Within r²SCAN, CaGeIrO6 (No. 163) is found to have a mean onsite force constant of the calcium atoms of 104 N/m, a mean onsite force constant of the germanium atoms of 371 N/m, a mean onsite force constant of the iridium atoms of 780 N/m and a mean onsite force constant of the oxygen atoms of 240 N/m.

Electrons in the conduction band of TbSb (No. 225) was studied in r2SCAN with spin–orbit coupling (remark: The undoped crystal's own electrons and holes change the coefficient by 10 μV/K or more up to 10²⁰ per cm³ at 300 K, up to 10²¹ at 600 K and up to 10²¹ at 900 K, and the second set's often at heavier doping and lower temperature too. Those values hang on the overlap, and on giving electrons and holes the same relaxation time. r2SCAN can close a real gap. In the DFT code and without spin-orbit coupling, HSE06 gives these bands no gap), where its Seebeck coefficient α for a doping density of 1e+18/cm³ at 900 K equals -18 μV/K, its Seebeck coefficient α for a doping density of 1e+19/cm³ at 900 K equals -18 μV/K, its Seebeck coefficient α for a doping density of 1e+20/cm³ at 900 K equals -19 μV/K and its Seebeck coefficient α for a doping density of 1e+21/cm³ at 900 K equals -28 μV/K.

Li2TaNbO6 (R3) was studied in r²SCAN, where its highest linear electro-optical (Pockels) coefficient equals 26.8 pm/V, its maximum electro-optic figure of merit n³r equals 275 pm/V and its max. EO figure of merit n³r/εr (εr parallel to the field) equals 9.51 pm/V.

Within r²SCAN, Cd4TeSe3 (No. 25) is found to have a one-dimensional root-mean-square displacement of selenium at 0 K of 4.7 pm, a one-dimensional root-mean-square displacement of selenium at 300 K of 13.4 pm, a one-dimensional root-mean-square displacement of cadmium at 0 K of 4.9 pm, a one-dimensional root-mean-square displacement of cadmium at 300 K of 15.6 pm, a one-dimensional root-mean-square displacement of tellurium at 0 K of 4.3 pm and a one-dimensional root-mean-square displacement of tellurium at 300 K of 13.8 pm.

ErRbO2 (No. 166) was studied in r²SCAN, where its mean onsite force constant of the rubidium atoms equals 57 N/m, its mean onsite force constant of the erbium atoms equals 235 N/m and its mean onsite force constant of the oxygen atoms equals 133 N/m.

In5CuSe4S4 (No. 111) was studied in r2SCAN+rVV10, where its energy above the convex hull equals 32 meV atom⁻¹, its cohesion energy equals 3.55 eV atom⁻¹ and its volumetric mass density equals 4.98 g/cm^3.

Within r²SCAN, WYN3 (No. 15) (remark: without LO-TO splitting) is found to have a highest Γ-point phonon frequency of 1048 cm^-1.

PdCaF6 (No. 148) was studied in r²SCAN, where its pressure dependence ∂νi/∂P of the highest-frequency vibration equals 1.2 cm-1/GPa, its mode Grüneisen parameter of the highest-frequency phonon equals 0.04, its lowest mode Grüneisen parameter γi, excluding modes below 50 cm-1 equals -0.49 and its elastic bulk modulus equals 20 GPa.

Electrons in ScInS3 (P21/m) was studied in HSE06 with spin–orbit coupling, where its Seebeck coefficient α for a doping density of 1e+18/cm³ at 600 K equals -683 μV/K, its Seebeck coefficient α for a doping density of 1e+19/cm³ at 600 K equals -485 μV/K, its Seebeck coefficient α for a doping density of 1e+20/cm³ at 600 K equals -291 μV/K and its Seebeck coefficient α for a doping density of 1e+21/cm³ at 600 K equals -120 μV/K.

HfCr3GaSe8 (No. 160) (temperature: 600 K) was studied in r²SCAN, where its cubic-to-harmonic force ratio in percent at classical thermal displacements equals 24, its four-phonon percentage of the total scattering rate of heat-carrying phonons equals 7 and its coherence contribution to lattice thermal conductivity in percent equals 4.

Within r²SCAN, RuTi2Sr3O9 (No. 164) is found to have a pressure dependence ∂νi/∂P of the highest-frequency vibration of 7.0 cm-1/GPa, a mode Grüneisen parameter of the highest-frequency phonon of 1.66, a lowest mode Grüneisen parameter γi, excluding modes below 50 cm-1 of -0.5 and an elastic bulk modulus of 191 GPa.

Within r2SCAN+U and HSE06, MnCr2GeSe6 (R3) is found to have a high-frequency dielectric constant ε∞ of 13.9, an ionic dielectric constant of 7.18, an optical refractive index of 3.73, a linear birefringence of 0.037, a reflectivity below the band gap of 0.333 and a high-frequency polarizability α∞ of 41.3 Å³ per formula unit.